When HfCl4 adsorbed on a full inhibitor layer of acetic acid (bound by AcOH + OH* → C2H3O2* + H2O; 4.1 per nm²), less one molecule per cell, on Mo native oxide, modeled as a-MoO3 with 4.1 OH/nm² (in-plane cell area 1.46 nm², pressure of the gas 10 Pa) is calculated with transition-state theory on r2SCAN+rVV10 (remark: not checked against measurements; a better pose may have been missed; a structure isn't fully relaxed; one patch of a glass that a learned potential made; the reference layer relaxed to a lower form; with estimated vibrations), the log10 of the equilibrium fractional coverage by the intact molecule, ignoring reactions (250 °C) is -3.2.
We ran transition-state theory on ωB97M-V//r2SCAN+rVV10 on bis(cyclopentadienyl)ruthenium adsorbed on a full inhibitor layer of acetic acid (bound by AcOH + OH* → C2H3O2* + H2O; 3.4 per nm²) on amorphous SiO2 with 4.1 OH per nm² (1.45 nm² cell, gas at 10 Pa) (remark: not checked against measurements; one patch of a glass that a learned potential made; the slab has a lower form; with estimated vibrations) and found that its log10 of the equilibrium fractional coverage by the intact molecule, ignoring reactions (250 °C) is -6.0.
When tricarbonyl(cycloheptatriene)molybdenum adsorbed on a full inhibitor layer of butanal (bound by butanal → C4H8O*; 0.9 per nm²) on amorphous Si3N4 with 4.3 NH2 and 4.3 NH per nm² (1.16 nm² cell, gas at 10 Pa) is calculated with transition-state theory on r2SCAN+rVV10 (remark: not checked against measurements; one patch of a glass that a learned potential made; the slab has a lower form; with estimated vibrations), the log10 of the equilibrium fractional coverage by the intact molecule, ignoring reactions (250 °C) is -6.0.
We ran transition-state theory on optB88-vdW//r2SCAN+rVV10 on bis(cyclopentadienyl)dihydridomolybdenum adsorbed on clean (100)-oriented TiN surface (in-plane cell area 1.16 nm², pressure of the gas 10 Pa) (remark: not checked against measurements; crowded by its periodic images; the adsorbed molecule has a nearly broken bond) and found that its log10 of the equilibrium fractional coverage by the intact molecule, ignoring reactions (250 °C) is 0.0.
When MoO2Cl2 adsorbed on a full inhibitor layer of ethanol (bound by EtOH + OH* → C2H5O* + H2O; 4.5 per nm²) on hydroxylated monoclinic ZrO2 (-111) surface with a bridging OH density of 4.5 nm⁻² (in-plane cell area 1.33 nm², pressure of the gas 10 Pa) is calculated with transition-state theory on rev-vdW-DF2//r2SCAN+rVV10 (remark: not checked against measurements; with estimated vibrations), the log10 of the equilibrium fractional coverage by the intact molecule, ignoring reactions (400 °C) is -4.2.
We ran transition-state theory on rev-vdW-DF2//r2SCAN+rVV10 on bis(ethylcyclopentadienyl)ruthenium adsorbed on a full inhibitor layer of N,N-dimethylaniline (bound by PhNMe2 → C8H10N* + ½ H2; 1.9 per nm²), less one molecule per cell, on pristine Ru(0001) (in-plane cell area 1.57 nm², pressure of the gas 10 Pa) (remark: not checked against measurements; with estimated vibrations) and found that its log10 of the equilibrium fractional coverage by the intact molecule, ignoring reactions (250 °C) is -6.8.
We ran transition-state theory on rev-vdW-DF2//r2SCAN+rVV10 on bis(ethylcyclopentadienyl)ruthenium adsorbed on a full inhibitor layer of (dimethylamino)trimethylsilane (bound by SiMe3(NMe2) → SiC5H14N* + ½ H2; 2.0 per nm²) on pristine Mo(110) (in-plane cell area 1.54 nm², pressure of the gas 10 Pa) (remark: not checked against measurements; the adsorbed precursor has a lower state, perhaps behind a barrier; with estimated vibrations) and found that its log10 of the equilibrium fractional coverage by the intact molecule, ignoring reactions (250 °C) is -8.8.
When HfI4 adsorbed on amorphous WO3 with 4.1 × 10¹⁴ OH/cm² (model of W native oxide) (in-plane cell area 1.46 nm², pressure of the gas 10 Pa) is calculated with transition-state theory on rev-vdW-DF2//r2SCAN+rVV10 (remark: not checked against measurements; one patch of a glass that a learned potential made), the log10 of the equilibrium fractional coverage by the intact molecule, ignoring reactions (250 °C) is -4.5.
We ran transition-state theory on HSE06-D3(BJ)//r2SCAN+rVV10 on (cyclopentadienyl)tris(dimethylamido)hafnium adsorbed on a full inhibitor layer of butylphosphonic acid (bound by BuPO3H2 + OH* → PC4H10O3* + H2O; 3.3 per nm²) on OH-terminated amorphous HfO2 (6.7 OH nm⁻²) (in-plane cell area 1.19 nm², pressure of the gas 10 Pa) (remark: not checked against measurements; one patch of a glass that a learned potential made; with estimated vibrations) and found that its log10 of the equilibrium fractional coverage by the intact molecule, ignoring reactions (250 °C) is -7.5.
When GaCl3 adsorbed on a full inhibitor layer of (dimethylamino)trimethylsilane (bound by SiMe3(NMe2) + H* → SiC3H9* + C2H7N; 2.7 per nm²), less one molecule per cell, on OH-terminated amorphous Al2O3 (7.2 OH nm⁻²) (in-plane cell area 1.11 nm², pressure of the gas 10 Pa) is calculated with transition-state theory on ωB97M-V//r2SCAN+rVV10 (remark: not checked against measurements; one patch of a glass that a learned potential made; the slab has a lower form; with estimated vibrations), the log10 of the equilibrium fractional coverage by the intact molecule, ignoring reactions (250 °C) is 0.0.
When H2 adsorbed on a full inhibitor layer of 3-hexyne (bound by hexyne + H* → C6H11*; 2.7 per nm²) on OH-terminated amorphous TiO2 (4.1 OH nm⁻²) (in-plane cell area 1.46 nm², pressure of the gas 10 Pa) is calculated with transition-state theory on HSE06-D3(BJ)//r2SCAN+rVV10 (remark: r2SCAN+rVV10 missed its lab check on layers' densities and losses; one patch of a glass that a learned potential made), the log10 of the equilibrium fractional coverage by the intact molecule, ignoring reactions (250 °C) is -7.6.
When butanethiol adsorbed on OH-terminated 4H-SiC(0001) (one OH per surface Si atom) (in-plane cell area 0.98 nm², pressure of the gas 10 Pa) is calculated with transition-state theory on rev-vdW-DF2//r2SCAN+rVV10 (remark: not checked against measurements; on the hexagonally stacked one of this polytype's two terraces), the log10 of the equilibrium fractional coverage by the intact molecule, ignoring reactions (250 °C) is -9.4.
We ran transition-state theory on optB88-vdW//r2SCAN+rVV10 on Mo(CO)6 adsorbed on a full inhibitor layer of isopropanol (bound by iPrOH → C3H7O* + ½ H2; 4.0 per nm²), less one molecule per cell, on pristine W(110) (in-plane cell area 1.48 nm², pressure of the gas 10 Pa) (remark: not checked against measurements; it binds more strongly between the inhibitors; with estimated vibrations) and found that its log10 of the equilibrium fractional coverage by the intact molecule, ignoring reactions (250 °C) is -10.2.
When tetraisopropoxohafnium adsorbed on a full inhibitor layer of butanethiol (bound by BuSH → C4H9S* + ½ H2; 6.1 per nm²) on pristine Cu(111) (in-plane cell area 1.48 nm², pressure of the gas 10 Pa) is calculated with transition-state theory on r2SCAN+rVV10 (remark: not checked against measurements; with estimated vibrations), the log10 of the equilibrium fractional coverage by the intact molecule, ignoring reactions (250 °C) is -10.3.
When HfCl4 adsorbed on a full inhibitor layer of aniline (bound by aniline → aniline*; 1.8 per nm²) on pristine Pt(111) (in-plane cell area 1.67 nm², pressure of the gas 10 Pa) is calculated with transition-state theory on rev-vdW-DF2//r2SCAN+rVV10 (remark: not checked against measurements; it binds more strongly between the inhibitors; rates may be too high at low temperature; with estimated vibrations), the log10 of the equilibrium fractional coverage by the intact molecule, ignoring reactions (250 °C) is -2.3.